DFT results

crystal	space group	case	theory	remark	result
ordered PtS₁.₅Se₀.₅	Cm	freestanding sheet, 1 layer	rVV10	doubtful	EA 4.97 eV
Pd₄P	I4₁/a	(001)-oriented surface, 8.3 Å film	PBEsol	-	work function φ 4.65 eV